According to RPBE, the (111) facet of Pb6PuCa [Fm-3m, No. 225] (slab: large) has a H adsorption energy (RPBE) of 0.45 eV, a ΔE_ads(CO) at the RPBE level of -0.64 eV and a RPBE adsorption energy of H relative to that of CO of 1.09 eV.

According to RPBE, the (10-10) facet of Sn3Au2IrNa3 [P-62m, No. 189] (slab: large) (remark: relaxed again to a volume 8% larger than its try's) has a H adsorption energy (RPBE) of 0.03 eV, a ΔE_ads(CH3) at the RPBE level of 0.87 eV and a RPBE adsorption energy of H relative to that of CH3 of -0.84 eV.

At the RPBE level, the (10-10) facet of ZrBr3 (zirconium tribromide) [P63/mcm, No. 193] shows a H adsorption energy (RPBE) of 0.50 eV, a ΔE_ads(OH) at the RPBE level of -0.12 eV and a RPBE adsorption energy of H relative to that of OH of 0.62 eV.

According to RPBE, the (101) facet of Pt2Nb [Immm, No. 71] has a H adsorption energy (RPBE) of -0.26 eV, a ΔE_ads(CO) at the RPBE level of -1.07 eV and a RPBE adsorption energy of H relative to that of CO of 0.81 eV.

According to RPBE, the (001) facet of BiGa3CdNi4 [P4/nmm, No. 129] (slab: large) (remark: relaxed again to a volume 9% larger than its try's) has a H adsorption energy (RPBE) of 0.53 eV.

According to RPBE, the (001) facet of LaP5 (lanthanum pentaphosphide) [P21/m, No. 11] has a H adsorption energy (RPBE) of 0.68 eV.

At the RPBE level, the (103) surface of MgNi2Ge2 [I4/mmm] shows a H adsorption energy (RPBE) of 0.09 eV, a S adsorption energy (RPBE) of -0.83 eV and a hydrogen adsorption energy minus sulfur adsorption energy calculated with the RPBE functional of 0.92 eV.

At the RPBE level, the (100) facet of In2Zr6N [Fm-3m, No. 225] shows a H adsorption energy (RPBE) of -0.98 eV.

According to RPBE, the (0001) facet of Ni5As4S2 [P-3m1, No. 164] has a H adsorption energy (RPBE) of 0.18 eV.

According to RPBE, the (001) facet of FeMnSb [P4/nmm, No. 129] (slab: large) has a H adsorption energy (RPBE) of 0.35 eV, a ΔE_ads(CO) at the RPBE level of -0.68 eV and a RPBE adsorption energy of H relative to that of CO of 1.03 eV.

At the RPBE level, the (210) facet of Ga4InRh4Li [P4/m, No. 83] shows a H adsorption energy (RPBE) of -0.19 eV.

At the RPBE level, the (131) surface of YNiSn3 [Cmmm] shows a H adsorption energy (RPBE) of -0.23 eV, a ΔE_ads(CH3) at the RPBE level of 0.78 eV and a RPBE adsorption energy of H relative to that of CH3 of -1.01 eV.